{"formula": "tetragonal ordered Ba0.5Ca0.5ZrO3", "sg": "#123", "case": "started as P4/mmm (form 2)", "xc": "rigid-ion Morse (force field)", "energy per atom referenced to form 1 in space group P4/mmm [meV per atom]": -1.36}
{"formula": "L12 PdCu3", "sg": "Pm-3m", "case": "started as Pm-3m", "xc": "PET-MAD-S 1.6 (machine-learned potential)", "energy per atom referenced to form 1 in space group P4/mmm [meV per atom]": -2.08}